Relaxed structures from a DFT study of an O vacancy near the interface of SiO2 on Ge(001)

They can include metastable forms and reference structures, such as a clean host or a free molecule. Learned potentials proposed many of the starting structures, and made any amorphous part.

A periodic cell (Ge96H4O70Si30), relaxed in r2SCAN:
200
Lattice="11.3532 0 0 0 11.3532 0 -0.0758 -0.4005 28.642" pbc="T T T"
O 8.134 7.955 0.054
O 0.053 5.752 0.314
O 5.725 11.255 0.351
Ge 10.007 10.167 0.501
Ge 10.355 4.43 0.857
Ge 6.979 6.909 0.878
Ge 6.806 1.142 1.033
Ge 3.739 3.704 1.037
Ge 1.258 6.881 0.956
Ge 2.062 1.891 1.082
Ge 4.629 10.072 1.095
Ge 11.299 8.623 2.073
Ge 8.513 5.494 2.159
Ge 8.586 11.297 2.194
Ge 2.924 -0.027 2.337
Ge 0.125 2.795 2.285
Ge 2.801 5.55 2.322
Ge 5.549 2.739 2.358
Ge 5.745 8.384 2.402
Ge 9.911 7.072 3.537
Ge 9.963 1.367 3.641
Ge 1.403 9.87 3.624
Ge 7.091 4.139 3.658
Ge 4.238 6.972 3.718
Ge 7.229 9.832 3.713
Ge 1.408 4.204 3.82
Ge 4.281 1.299 3.865
Ge 8.502 2.729 5.09
Ge 5.68 5.554 5.112
Ge 11.282 5.654 5.086
Ge 2.783 8.413 5.08
Ge 8.565 8.385 5.127
Ge -0.004 11.269 5.083
Ge 2.822 2.74 5.206
Ge 5.735 11.204 5.158
Ge 9.885 4.191 6.508
Ge 1.372 7.01 6.544
Ge 7.082 6.984 6.527
Ge 4.225 9.8 6.519
Ge 9.953 9.825 6.541
Ge 1.374 1.311 6.564
Ge 7.112 1.303 6.561
Ge 4.264 4.152 6.577
Ge 11.291 2.749 7.936
Ge 5.624 8.37 7.938
Ge 5.656 2.699 7.985
Ge 2.793 5.561 7.955
Ge 8.462 5.556 7.968
Ge 11.326 8.405 8
Ge 2.792 11.216 7.951
Ge 8.5 11.213 7.963
Ge 4.202 1.265 9.386
Ge 9.889 1.313 9.359
Ge 1.369 4.13 9.384
Ge 7.061 4.125 9.404
Ge 4.205 6.968 9.383
Ge 9.874 6.967 9.406
Ge 1.378 9.824 9.42
Ge 7.03 9.789 9.36
Ge 11.275 -0.09 10.801
Ge 2.758 2.667 10.806
Ge 8.455 2.666 10.808
Ge 5.603 5.525 10.797
Ge 11.289 5.525 10.819
Ge 2.79 8.379 10.812
Ge 8.418 8.382 10.81
Ge 5.597 11.171 10.802
Ge 7.014 1.226 12.211
Ge 9.887 4.048 12.233
Ge 4.194 4.076 12.202
Ge 6.993 6.947 12.236
Ge 1.347 6.979 12.216
Ge 9.802 9.87 12.196
Ge 1.327 1.272 12.281
Ge 4.187 9.769 12.277
Ge 11.238 8.475 13.546
Ge 5.598 2.616 13.618
Ge 2.764 5.489 13.583
Ge 8.421 5.468 13.568
Ge 8.356 -0.164 13.729
Ge 5.563 8.319 13.723
Ge 2.711 11.159 13.691
Ge 11.247 2.64 13.759
Ge 9.85 6.952 14.851
Ge 7.04 4.026 15.001
Ge 4.112 1.255 15.065
Ge 1.312 4.174 15.083
Ge 4.093 6.893 15.104
Ge 1.29 9.752 15.148
Ge 9.761 1.226 15.217
Ge 6.946 9.72 15.196
Ge 0.353 6.155 16.18
Ge 5.408 5.217 16.329
Ge 2.196 7.823 16.333
Ge 2.969 2.962 16.387
Ge 8.632 8.363 16.402
Ge 5.426 -0.196 16.508
Ge 8.678 3.01 16.512
Ge 10.916 10.855 16.567
H 9.76 4.064 16.748
O 10.015 9.358 16.866
O 4.215 4.081 16.964
O 6.55 0.817 17.424
O 4.376 10.339 17.728
O 6.327 5.565 17.819
O 10.892 6.047 17.765
H 2.461 8.097 17.808
O 8.125 7.552 17.906
O 5.547 8.022 17.857
O 2.36 2.382 17.952
O 8.135 2.68 18.178
O 11.075 0.036 18.265
Si 6.694 7.011 18.434
Si 6.933 1.734 18.7
O 1.451 4.708 18.831
Si 4.989 9.245 18.763
O 5.664 2.547 19.249
Si 0.23 5.705 19.182
Si 2.167 3.321 19.258
O 8.878 10.173 19.266
O 6.25 9.879 19.522
Si 10.361 10.774 19.587
O 3.968 8.622 19.835
O 0.763 7.078 19.859
O 7.389 0.829 19.963
O 3.541 3.8 19.956
O 10.538 4.936 20.119
O 6.594 7.021 20.064
Si 7.56 10.578 20.099
O 11.228 9.562 20.189
O 1.304 2.463 20.337
Si 5.004 3.369 20.455
O 10.158 0.572 20.708
O 5.882 4.652 20.809
Si 0.577 8.315 20.887
O 9.076 3.037 21.189
Si 6.751 5.912 21.246
Si 9.561 4.576 21.334
O 8.312 5.562 21.264
Si 3.498 8.194 21.324
O 2.014 8.811 21.447
O 3.374 6.569 21.52
O 7.737 10.193 21.657
Si 9.704 1.67 21.801
O 4.824 2.536 21.84
Si 1.178 2.841 21.917
O 1.472 4.479 21.898
O 11.146 7.762 22.194
O 4.485 8.887 22.415
O 11.134 2.185 22.462
Si 2.582 5.519 22.516
O 10.337 4.786 22.745
O 8.51 1.047 22.765
O 2.382 2.243 22.822
O 6.33 6.375 22.755
Si 7.479 -0.224 22.959
O 5.796 -0.191 23.075
Si 3.847 2.909 23.086
O 3.678 4.537 23.203
O 1.78 6.482 23.544
Si 0.484 7.463 23.639
Si 4.766 9.966 23.601
Si 9.935 5.301 24.218
O 8.33 5.382 24.156
Si 7.048 6.341 24.217
O 0.965 8.881 24.247
O 3.273 10.365 24.176
O 7.942 10.389 24.322
O 4.471 2.339 24.444
O 10.704 6.702 24.516
O 7.623 7.802 24.564
O 5.564 9.329 24.871
Si 7.163 9.232 25.141
Si 2.081 9.689 25.096
O 10.274 4.258 25.415
O 6.149 5.782 25.462
Si 4.409 1.363 25.765
O 6.044 1.081 25.985
O 8.358 2.519 26.034
O 1.259 10.786 25.983
O 2.759 8.609 26.101
Si 9.264 3.761 26.58
H 9.614 7.779 26.663
O 7.584 9.307 26.703
Si 6.979 2.114 26.791
O 6.085 3.497 26.889
Si 6.592 5.042 26.852
O 8.225 4.98 26.972
Si 8.702 8.498 27.576
Si 1.027 10.965 27.591
Si 2.658 8.445 27.705
O 10.017 3.281 27.918
O 1.729 0.999 28.029
O 2.001 7.027 28.11
O 10.876 -0.372 28.197
H 3.999 3.621 28.231
O 5.993 5.806 28.153
O 7.383 1.569 28.254
O 1.715 9.65 28.288
O 4.117 8.654 28.351

A periodic cell (Ge96H4O70Si30), relaxed in r2SCAN:
200
Lattice="11.3532 0 0 0 11.3532 0 -0.0758 -0.4005 28.642" pbc="T T T"
O 11.32 5.681 0.358
O 5.631 11.205 0.369
Ge 9.848 10.104 0.616
Ge 6.923 6.852 0.81
Ge 10.258 4.361 0.882
Ge 6.685 1.118 1.023
Ge 3.65 3.681 1.043
Ge 2.004 1.837 1.091
Ge 1.132 6.781 1.116
Ge 4.515 10.028 1.072
Ge 11.179 8.569 2.144
Ge 8.426 5.456 2.162
Ge 8.449 11.278 2.24
Ge 0.056 2.732 2.29
Ge 5.664 8.328 2.337
Ge 5.461 2.718 2.366
Ge 2.709 5.466 2.411
Ge 2.853 11.285 2.37
Ge 9.819 7.019 3.577
Ge 1.328 9.832 3.647
Ge 9.894 1.324 3.653
Ge 7.019 4.106 3.666
Ge 4.185 6.934 3.714
Ge 7.112 9.783 3.712
Ge 4.22 1.264 3.881
Ge 1.324 4.115 3.87
Ge 8.454 2.712 5.094
Ge 5.631 5.537 5.12
Ge 11.222 5.615 5.107
Ge 2.742 8.39 5.082
Ge 8.484 8.364 5.133
Ge 11.291 11.244 5.101
Ge 2.771 2.693 5.238
Ge 5.672 11.177 5.175
Ge 9.833 4.17 6.527
Ge 1.332 6.987 6.541
Ge 7.031 6.967 6.542
Ge 4.173 9.781 6.535
Ge 9.893 9.803 6.54
Ge 1.326 1.279 6.587
Ge 7.071 1.285 6.559
Ge 4.218 4.135 6.579
Ge 11.266 2.747 7.944
Ge 5.597 8.371 7.946
Ge 5.631 2.7 7.979
Ge 2.767 5.559 7.957
Ge 8.432 5.556 7.979
Ge 11.294 8.401 7.989
Ge 2.762 11.208 7.969
Ge 8.472 11.215 7.967
Ge 4.189 1.273 9.384
Ge 9.874 1.315 9.36
Ge 1.351 4.134 9.386
Ge 7.037 4.128 9.405
Ge 4.192 6.968 9.379
Ge 9.858 6.971 9.404
Ge 1.35 9.818 9.416
Ge 7.009 9.801 9.363
Ge 5.599 -0.149 10.807
Ge 11.278 -0.071 10.797
Ge 2.766 2.688 10.803
Ge 8.454 2.688 10.798
Ge 5.602 5.544 10.801
Ge 11.291 5.548 10.816
Ge 2.794 8.397 10.793
Ge 8.42 8.408 10.802
Ge 7.037 1.258 12.213
Ge 4.203 4.098 12.206
Ge 9.883 4.079 12.218
Ge 1.377 6.999 12.196
Ge 6.997 6.987 12.226
Ge 9.813 9.895 12.188
Ge 1.346 1.294 12.271
Ge 4.176 9.805 12.258
Ge 11.299 8.521 13.506
Ge 5.638 2.663 13.618
Ge 2.789 5.529 13.584
Ge 8.443 5.525 13.554
Ge 2.732 -0.159 13.701
Ge 8.394 -0.124 13.726
Ge 11.272 2.68 13.722
Ge 5.57 8.384 13.696
Ge 9.933 7 14.79
Ge 7.067 4.1 15
Ge 4.179 1.276 15.056
Ge 1.327 4.206 15.057
Ge 4.122 6.963 15.085
Ge 9.83 1.268 15.195
Ge 1.309 9.785 15.159
Ge 6.968 9.769 15.171
Ge 0.391 6.188 16.179
Ge 3.008 2.992 16.313
Ge 5.452 5.324 16.33
Ge 2.233 7.864 16.348
Ge 8.699 8.425 16.282
Ge 8.783 3.098 16.415
Ge 5.528 -0.114 16.545
H 9.869 4.161 16.57
Ge 10.963 10.913 16.603
O 4.177 4.213 16.842
O 9.912 9.531 16.914
O 6.661 0.958 17.389
O 10.885 6.074 17.735
O 8.302 7.5 17.732
O 6.324 5.71 17.837
H 2.537 8.157 17.813
O 4.56 10.454 17.838
O 2.399 2.333 17.855
O 8.334 2.784 18.107
O 5.832 8.218 18.107
O 11.183 -0.005 18.324
Si 6.934 7.077 18.46
Si 7.022 1.979 18.596
O 1.078 4.381 18.848
O 5.808 2.991 18.895
Si 5.163 9.422 18.945
Si 2.182 3.258 19.165
Si 0.114 5.627 19.169
O 3.513 4.079 19.541
O 8.861 10.525 19.462
Si 10.466 10.707 19.64
O 0.886 6.891 19.834
O 6.283 10.132 19.841
O 4.066 8.781 19.927
O 7.303 1.198 19.979
Si 4.995 3.753 20.047
O 11.038 9.236 19.98
O 10.277 5.16 20.137
O 7.231 6.994 20.068
Si 7.555 10.988 20.29
O 1.77 2.337 20.434
O 5.591 5.155 20.521
Si 0.546 8.16 20.787
O 10.719 0.326 20.915
O 9.678 2.736 21.069
Si 6.859 5.862 21.18
Si 9.579 4.329 21.317
O 8.036 4.773 21.344
Si 3.435 8.351 21.346
O 1.906 8.871 21.307
O 4.925 2.846 21.383
O 3.39 6.73 21.503
Si 10.371 1.538 21.918
O 1.727 4.482 21.896
O 7.735 10.801 21.874
Si 1.671 2.832 21.983
O 11.165 7.58 22.116
Si 2.739 5.626 22.507
O 0.361 2.134 22.601
O 4.248 9.051 22.558
O 10.313 4.611 22.739
O 6.477 6.41 22.666
Si 4.321 3.184 22.849
O 2.908 2.386 22.927
O 9.393 1.039 23.117
O 3.975 4.758 23.123
Si 7.99 0.233 23.277
O 4.929 0.145 23.446
O 1.854 6.501 23.549
Si 0.458 7.346 23.591
Si 4.413 10.019 23.85
O 5.44 2.683 23.885
Si 6.018 1.176 24.094
Si 9.932 5.159 24.207
O 8.349 5.391 24.16
Si 7.079 6.361 24.18
O 0.717 8.804 24.226
O 8.059 10.414 24.415
O 10.75 6.524 24.483
O 7.585 7.846 24.529
O 2.97 10.2 24.545
O 5.549 9.432 24.858
Si 7.145 9.278 25.119
Si 1.717 9.502 25.272
O 10.218 4.128 25.424
O 6.144 5.791 25.397
O 6.098 1.014 25.727
O 8.274 2.449 26.033
O 2.314 8.34 26.229
O 0.871 10.572 26.159
Si 9.185 3.677 26.588
H 9.633 7.879 26.637
Si 6.835 2.07 26.707
O 7.509 9.278 26.708
O 5.974 3.462 26.771
Si 6.523 4.995 26.78
O 8.152 4.904 26.945
Si 8.649 8.485 27.559
Si 2.472 8.336 27.83
Si 0.842 10.847 27.762
O 9.913 3.208 27.945
O 1.69 0.838 28.058
O 5.923 5.74 28.098
O 7.139 1.493 28.171
H 3.933 3.627 28.249
O 3.972 8.742 28.25
O 2.035 6.893 28.373
O 1.493 9.501 28.447
O 10.761 -0.347 28.49
O 8.042 7.411 28.582

A periodic cell (Ge96H4O70Si30, charge +2), relaxed in HSE06:
200
Lattice="11.3532 0 0 0 11.3532 0 -0.0758 -0.4005 28.642" pbc="T T T"
O 11.339 5.697 0.344
O 5.646 11.242 0.358
Ge 9.835 10.105 0.695
Ge 6.954 6.864 0.804
Ge 10.289 4.38 0.878
Ge 4.523 10.058 1.044
Ge 6.693 1.108 1.104
Ge 2.003 1.843 1.116
Ge 3.649 3.681 1.06
Ge 1.147 6.782 1.119
Ge 8.45 5.465 2.162
Ge 11.195 8.561 2.169
Ge 0.06 2.743 2.302
Ge 5.667 8.344 2.311
Ge 8.448 11.275 2.313
Ge 5.459 2.733 2.394
Ge 2.715 5.47 2.423
Ge 2.865 11.289 2.376
Ge 9.827 7.019 3.595
Ge 9.908 1.341 3.679
Ge 7.035 4.119 3.67
Ge 4.198 6.943 3.706
Ge 1.342 9.839 3.657
Ge 7.098 9.769 3.739
Ge 4.222 1.266 3.897
Ge 1.329 4.121 3.884
Ge 8.46 2.722 5.107
Ge 5.64 5.545 5.118
Ge 11.229 5.618 5.12
Ge 2.754 8.391 5.082
Ge 8.484 8.356 5.148
Ge 11.303 11.248 5.109
Ge 2.773 2.695 5.248
Ge 5.671 11.177 5.192
Ge 9.841 4.172 6.537
Ge 1.344 6.989 6.544
Ge 4.176 9.778 6.543
Ge 9.901 9.804 6.541
Ge 1.333 1.278 6.596
Ge 7.079 1.285 6.564
Ge 4.228 4.138 6.578
Ge 7.036 6.96 6.553
Ge 11.272 2.743 7.947
Ge 5.6 8.367 7.949
Ge 5.639 2.699 7.98
Ge 2.776 5.557 7.957
Ge 8.438 5.553 7.985
Ge 11.302 8.4 7.988
Ge 2.766 11.203 7.972
Ge 8.481 11.211 7.968
Ge 4.197 1.266 9.378
Ge 9.882 1.31 9.361
Ge 1.36 4.128 9.381
Ge 7.045 4.124 9.406
Ge 4.197 6.963 9.383
Ge 9.867 6.968 9.401
Ge 1.356 9.815 9.418
Ge 7.019 9.79 9.359
Ge 11.283 -0.08 10.797
Ge 2.775 2.682 10.793
Ge 8.466 2.686 10.794
Ge 5.609 5.539 10.799
Ge 11.298 5.54 10.807
Ge 2.796 8.391 10.793
Ge 8.424 8.393 10.8
Ge 5.606 11.19 10.793
Ge 7.04 1.251 12.186
Ge 4.212 4.09 12.197
Ge 9.896 4.077 12.216
Ge 1.378 6.986 12.188
Ge 7.005 6.97 12.232
Ge 9.817 9.879 12.177
Ge 1.359 1.288 12.258
Ge 4.194 9.788 12.253
Ge 11.29 8.491 13.496
Ge 5.649 2.65 13.598
Ge 2.8 5.523 13.571
Ge 8.443 5.5 13.565
Ge 2.754 -0.163 13.677
Ge 8.393 -0.125 13.69
Ge 11.295 2.683 13.707
Ge 5.577 8.361 13.701
Ge 9.915 6.983 14.807
Ge 4.185 1.285 15.042
Ge 7.07 4.06 15.01
Ge 9.837 1.266 15.139
Ge 1.347 4.209 15.054
Ge 4.135 6.925 15.095
Ge 1.343 9.756 15.099
Ge 6.973 9.781 15.145
Ge 0.391 6.179 16.172
Ge 3.041 3.01 16.315
Ge 2.235 7.846 16.325
Ge 8.698 8.454 16.274
Ge 8.786 3.043 16.432
Ge 5.456 5.271 16.351
Ge 5.516 -0.122 16.527
Ge 10.997 10.904 16.473
H 9.86 4.116 16.625
O 9.961 9.53 16.853
O 4.236 4.147 16.979
O 6.612 0.875 17.508
O 2.405 2.339 17.849
O 6.413 5.676 17.81
O 10.929 6.048 17.765
O 8.231 7.644 17.776
H 2.503 8.154 17.798
O 4.515 10.425 17.795
O 8.371 2.662 18.134
O 5.66 8.104 18.069
O 11.217 0.03 18.2
Si 6.881 7.089 18.427
Si 7.088 1.867 18.675
O 1.416 4.601 18.811
Si 5.079 9.366 18.87
O 5.932 2.867 19.159
Si 2.207 3.245 19.15
Si 0.212 5.61 19.163
O 8.913 10.39 19.286
Si 10.501 10.71 19.465
O 6.29 10.003 19.732
O 3.57 3.674 19.894
O 0.818 6.894 19.949
O 4 8.839 19.943
O 11.127 9.301 19.908
O 7.417 1.016 20.036
O 10.452 4.896 20.084
O 7.119 7.072 20.057
Si 7.609 10.783 20.102
O 1.414 2.429 20.317
Si 5.112 3.638 20.27
O 5.575 5.14 20.523
O 10.616 0.352 20.763
Si 0.5 8.214 20.804
Si 6.827 5.914 21.145
O 9.458 2.717 21.208
O 8.092 4.928 21.249
Si 9.574 4.338 21.291
Si 3.386 8.357 21.336
O 1.865 8.874 21.389
O 3.35 6.74 21.505
O 7.847 10.397 21.715
Si 10.334 1.521 21.806
O 5.219 2.957 21.771
Si 1.514 2.893 21.858
O 1.609 4.531 21.875
O 11.009 7.765 22.126
Si 2.595 5.686 22.484
O 0.268 2.131 22.556
O 4.232 9.049 22.56
O 2.817 2.383 22.671
O 10.3 4.66 22.705
O 6.434 6.4 22.657
Si 4.137 3.269 22.919
O 9.449 0.776 23.037
Si 8.431 10.952 23.037
O 3.774 4.81 23.197
O 1.705 6.595 23.476
O 4.887 0.102 23.612
Si 0.317 7.438 23.577
Si 4.314 9.901 23.904
O 8.302 5.363 24.116
Si 9.89 5.173 24.175
Si 7.031 6.32 24.166
O 4.808 2.692 24.308
O 0.585 8.87 24.264
O 7.844 10.412 24.368
O 10.63 6.58 24.453
O 7.51 7.829 24.524
Si 5.216 1.233 24.639
O 2.886 10.194 24.552
O 5.443 9.37 24.934
Si 7.029 9.194 25.193
Si 1.611 9.517 25.318
O 10.208 4.125 25.362
O 6.117 5.748 25.389
O 6.099 0.98 25.891
O 8.309 2.412 26.042
O 2.24 8.354 26.23
O 0.818 10.624 26.18
Si 9.221 3.678 26.57
H 9.654 8.038 26.609
O 7.504 9.332 26.709
Si 6.936 2.098 26.837
O 6.012 3.431 26.781
Si 6.533 4.987 26.792
O 8.158 4.882 26.881
Si 8.665 8.536 27.592
Si 2.451 8.367 27.838
Si 0.797 10.871 27.8
O 9.947 3.241 27.919
O 1.656 0.851 28.076
O 5.942 5.7 28.108
O 3.947 8.835 28.187
O 7.227 1.498 28.259
H 3.922 3.618 28.257
O 2.07 6.924 28.396
O 8.018 7.348 28.429
O 1.452 9.514 28.441
O 10.708 -0.355 28.499

A periodic cell (Ge96H4O70Si30, charge +1, net moment 1 μB), relaxed in HSE06:
200
Lattice="11.3532 0 0 0 11.3532 0 -0.0758 -0.4005 28.642" pbc="T T T"
O 11.337 5.704 0.362
O 5.66 11.237 0.359
Ge 9.842 10.117 0.654
Ge 6.953 6.853 0.808
Ge 10.285 4.38 0.874
Ge 4.533 10.06 1.035
Ge 6.709 1.129 1.054
Ge 2.006 1.844 1.1
Ge 3.651 3.687 1.051
Ge 1.146 6.79 1.131
Ge 8.445 5.456 2.165
Ge 11.187 8.574 2.155
Ge 0.062 2.744 2.294
Ge 5.668 8.341 2.307
Ge 8.45 11.285 2.28
Ge 5.464 2.727 2.374
Ge 2.715 5.469 2.424
Ge 2.868 11.291 2.363
Ge 9.823 7.023 3.583
Ge 1.34 9.843 3.646
Ge 9.906 1.338 3.664
Ge 7.029 4.111 3.667
Ge 4.197 6.945 3.703
Ge 7.105 9.777 3.718
Ge 4.224 1.27 3.884
Ge 1.328 4.12 3.88
Ge 8.458 2.718 5.099
Ge 5.638 5.545 5.114
Ge 11.225 5.621 5.111
Ge 2.75 8.394 5.076
Ge 8.483 8.362 5.136
Ge 11.302 11.251 5.101
Ge 2.775 2.694 5.241
Ge 5.673 11.178 5.177
Ge 9.837 4.174 6.529
Ge 1.339 6.991 6.538
Ge 7.034 6.966 6.545
Ge 4.175 9.783 6.534
Ge 9.898 9.807 6.534
Ge 1.331 1.281 6.59
Ge 7.075 1.285 6.558
Ge 4.224 4.14 6.574
Ge 11.268 2.748 7.942
Ge 5.596 8.371 7.943
Ge 5.635 2.701 7.975
Ge 2.771 5.56 7.952
Ge 8.434 5.556 7.979
Ge 11.297 8.402 7.983
Ge 2.763 11.206 7.967
Ge 8.476 11.214 7.964
Ge 4.191 1.27 9.376
Ge 9.876 1.315 9.356
Ge 1.353 4.133 9.38
Ge 7.039 4.128 9.402
Ge 4.191 6.968 9.377
Ge 9.861 6.971 9.398
Ge 1.35 9.818 9.413
Ge 7.011 9.796 9.357
Ge 11.277 -0.076 10.794
Ge 2.767 2.685 10.791
Ge 8.458 2.689 10.793
Ge 5.602 5.543 10.795
Ge 11.29 5.546 10.808
Ge 2.789 8.394 10.79
Ge 8.418 8.4 10.796
Ge 5.597 11.196 10.797
Ge 7.035 1.254 12.191
Ge 4.203 4.093 12.194
Ge 9.886 4.081 12.215
Ge 1.372 6.994 12.191
Ge 6.996 6.978 12.225
Ge 9.81 9.886 12.178
Ge 1.349 1.292 12.259
Ge 4.178 9.796 12.254
Ge 11.286 8.505 13.501
Ge 5.638 2.655 13.599
Ge 2.789 5.524 13.571
Ge 8.434 5.511 13.558
Ge 2.736 -0.16 13.688
Ge 8.386 -0.126 13.7
Ge 11.283 2.684 13.708
Ge 5.565 8.368 13.696
Ge 9.914 6.991 14.8
Ge 4.175 1.287 15.044
Ge 7.055 4.078 15.002
Ge 1.336 4.208 15.053
Ge 4.121 6.936 15.087
Ge 1.318 9.772 15.128
Ge 9.828 1.271 15.15
Ge 6.958 9.777 15.15
Ge 0.382 6.18 16.171
Ge 3.025 3.006 16.319
Ge 5.441 5.289 16.346
Ge 2.224 7.851 16.327
Ge 8.686 8.446 16.272
Ge 8.774 3.066 16.415
Ge 5.508 -0.118 16.532
Ge 10.966 10.916 16.525
H 9.853 4.136 16.59
O 4.213 4.165 16.946
O 9.914 9.548 16.869
O 6.618 0.902 17.466
O 2.399 2.329 17.848
O 6.378 5.696 17.808
O 10.916 6.051 17.754
O 8.253 7.594 17.756
H 2.506 8.145 17.799
O 4.514 10.434 17.802
O 8.353 2.699 18.11
O 5.718 8.157 18.059
O 11.154 0.027 18.254
Si 6.89 7.092 18.431
Si 7.068 1.899 18.647
O 1.364 4.563 18.782
Si 5.084 9.379 18.885
O 5.9 2.893 19.102
Si 2.2 3.241 19.155
Si 0.203 5.612 19.156
O 8.882 10.363 19.397
Si 10.472 10.693 19.54
O 3.565 3.741 19.83
O 6.254 10.051 19.77
O 0.846 6.897 19.904
O 3.998 8.787 19.91
O 11.128 9.284 19.933
O 7.41 1.059 20
O 10.438 4.933 20.089
O 7.136 7.067 20.054
Si 5.097 3.65 20.249
Si 7.567 10.832 20.166
O 1.452 2.411 20.334
O 5.589 5.146 20.506
O 10.611 0.327 20.835
Si 0.53 8.192 20.806
Si 6.835 5.906 21.148
O 9.495 2.715 21.178
O 8.095 4.913 21.247
Si 9.58 4.333 21.293
Si 3.416 8.345 21.341
O 1.89 8.862 21.378
O 3.367 6.728 21.518
O 5.205 2.932 21.705
Si 10.335 1.528 21.849
O 7.742 10.532 21.792
Si 1.554 2.876 21.884
O 1.633 4.516 21.88
O 11.058 7.696 22.118
Si 2.644 5.65 22.501
O 4.286 9.064 22.513
O 0.286 2.129 22.572
O 2.85 2.363 22.686
O 10.305 4.634 22.709
O 6.455 6.402 22.654
Si 4.214 3.203 22.954
Si 8.331 -0.28 23.122
O 9.408 0.847 23.081
O 3.826 4.768 23.176
O 1.746 6.557 23.499
Si 0.352 7.39 23.582
O 4.927 0.096 23.664
Si 4.359 9.934 23.867
O 8.315 5.352 24.114
Si 9.899 5.149 24.18
Si 7.053 6.325 24.165
O 4.922 2.652 24.279
O 0.578 8.824 24.276
O 7.875 10.405 24.442
O 10.656 6.543 24.457
O 7.554 7.826 24.518
O 2.886 10.093 24.483
Si 4.808 1.167 24.922
O 5.441 9.29 24.909
Si 7.018 9.176 25.194
Si 1.636 9.48 25.294
O 10.217 4.11 25.373
O 6.14 5.762 25.393
O 6.106 0.976 25.883
O 8.317 2.417 26.044
O 2.238 8.325 26.241
O 0.856 10.601 26.163
Si 9.216 3.67 26.573
H 9.639 7.977 26.614
O 7.468 9.256 26.732
Si 6.909 2.065 26.776
O 6.027 3.442 26.807
Si 6.55 4.982 26.785
O 8.178 4.896 26.895
Si 8.659 8.505 27.588
Si 2.46 8.361 27.838
Si 0.821 10.864 27.774
O 9.959 3.243 27.924
O 1.665 0.852 28.069
O 5.961 5.733 28.092
O 7.248 1.527 28.241
O 3.958 8.823 28.192
H 3.929 3.636 28.254
O 2.083 6.924 28.422
O 1.47 9.517 28.446
O 10.731 -0.352 28.475
O 8.078 7.364 28.538
